First-principles data

* AlInGa4PAs5 in Pmm2: PBEsol (remark: doubtful) ε∞ (isotropic average) 12.75, static refractive index n(0) averaged over directions 3.571
* ScBi3S6 in R-3: r2SCAN ε∞ (isotropic average) 9.299, static refractive index n(0) averaged over directions 3.049, optical birefringence (extraordinary minus ordinary) -0.191
* Na2InSbBr6 in R3: r2SCAN ε∞ (isotropic average) 4.279, static refractive index n(0) averaged over directions 2.069
* Al3As2Sb in P3m1: PBEsol (remark: doubtful) ε∞ (isotropic average) 10.66, κl,avg (300 K) 32.52 W/m-K, basal-plane (⊥ c) lattice thermal conductivity at T = 300 K 36.64 W/m-K, c-axis lattice thermal conductivity at 300 K 24.29 W/m-K, isotropic average of the lattice thermal conductivity tensor at 300 K in the absence of isotopic disorder 32.87 W/m-K, static refractive index n(0) averaged over directions 3.265
* CsNaMg2As2 in P4mm: PBEsol (remark: doubtful) ε∞ (isotropic average) 7.878, static refractive index n(0) averaged over directions 2.807
* RbH2SI in Pmma: r2SCAN ε∞ (isotropic average) 2.489, static refractive index n(0) averaged over directions 1.578
* CaCdBi2S4Br2 in C2/m: PBEsol ε∞ (isotropic average) 7.709, static refractive index n(0) averaged over directions 2.777
* Cu2InAlO4 in C2/m: PBEsol (remark: doubtful) ε∞ (isotropic average) 5.493, κl,avg (300 K) 18.50 W/m-K, isotropic average of the lattice thermal conductivity tensor at 300 K in the absence of isotopic disorder 18.67 W/m-K, static refractive index n(0) averaged over directions 2.344
* zinc blende BeTe: r2SCAN+D3(BJ)-ATM ε∞ (isotropic average) 6.882, static refractive index n(0) averaged over directions 2.623, optical birefringence (extraordinary minus ordinary) 0.000; vs measured: electronic permittivity 7 (zinc blende, 298 K, infrared reflection), refractive index 2.65 (at 589 nm)
* Mg2Cd3SSe4 in R3m, +1.5% biaxial strain in (0001), no Poisson relaxation: PBEsol (remark: doubtful) ε∞ (isotropic average) 6.289, static refractive index n(0) averaged over directions 2.508
* Na2La2Se3S in Cm: PBEsol ε∞ (isotropic average) 5.905, static refractive index n(0) averaged over directions 2.430
* Sr3CdIn6O12Te in R3m: r2SCAN ε∞ (isotropic average) 3.467, static refractive index n(0) averaged over directions 1.862
* Ba2Ag2IBr5 in Cm: r2SCAN ε∞ (isotropic average) 3.556, static refractive index n(0) averaged over directions 1.886
* K4Pb2S2TeSe in Pm: r2SCAN ε∞ (isotropic average) 4.721, static refractive index n(0) averaged over directions 2.173
* Li2InAlS4 in I-4: r2SCAN ε∞ (isotropic average) 4.326, static refractive index n(0) averaged over directions 2.080, optical birefringence (extraordinary minus ordinary) 0.051
* Mg2ZnCdPt2O8 in Imm2: r2SCAN+D3(BJ)-ATM ε∞ (isotropic average) 4.936, static refractive index n(0) averaged over directions 2.222
* CsKAgAs in Ama2: r2SCAN ε∞ (isotropic average) 6.155, static refractive index n(0) averaged over directions 2.481
* KYLuF7 in Amm2: PBEsol ε∞ (isotropic average) 2.196, static refractive index n(0) averaged over directions 1.482
* Li2SrSnSe4 in I-42m: r2SCAN+D3(BJ)-ATM ε∞ (isotropic average) 5.395, static refractive index n(0) averaged over directions 2.323, optical birefringence (extraordinary minus ordinary) -0.051
* KMgPCl6 in P312, +1.2% biaxial strain in the (10-10) plane: r2SCAN+D4 ε∞ (isotropic average) 3.066, static refractive index n(0) averaged over directions 1.751
* BaSr3Mg2As2P2 in Cm: PBEsol (remark: doubtful) ε∞ (isotropic average) 8.790, static refractive index n(0) averaged over directions 2.965
* Zr2Pt2GaSb in I-42d, uniaxial strain ∥ [110]: +0.8%: PBEsol (remark: doubtful) ε∞ (isotropic average) 17.69, static refractive index n(0) averaged over directions 4.206
* FrCsAgInCl6 in F-43m: HLE16 ε∞ (isotropic average) 2.729, static refractive index n(0) averaged over directions 1.652, optical birefringence (extraordinary minus ordinary) 0.000
* KNa3C4N4 in Pm: r2SCAN ε∞ (isotropic average) 1.630, static refractive index n(0) averaged over directions 1.277
* CsAgSnCl6 in P312, sheared by +4.5% between the [11-20] and [1-100] axes: SOGGA11 ε∞ (isotropic average) 2.552, static refractive index n(0) averaged over directions 1.598
* Na3BiS4 in I-43m: PBEsol (remark: doubtful) ε∞ (isotropic average) 6.802, static refractive index n(0) averaged over directions 2.608
* CsK3RbF5 in Cm: r2SCAN ε∞ (isotropic average) 2.050, static refractive index n(0) averaged over directions 1.432
* AgAlGeS4 in I-4: PBEsol ε∞ (isotropic average) 6.748, static refractive index n(0) averaged over directions 2.598, optical birefringence (extraordinary minus ordinary) -0.051
* Al4HfTiO10 in Amm2: AK13 ε∞ (isotropic average) 3.462, static refractive index n(0) averaged over directions 1.861
* Rb2BiOF5 in I4mm: PBEsol ε∞ (isotropic average) 2.258, static refractive index n(0) averaged over directions 1.503
* Cs4Li4Te3S in I4mm: r2SCAN+D3(BJ) ε∞ (isotropic average) 4.168, static refractive index n(0) averaged over directions 2.042, optical birefringence (extraordinary minus ordinary) -0.079
* Rb2LiTlI4 in P2/m: AK13 ε∞ (isotropic average) 2.882, static refractive index n(0) averaged over directions 1.698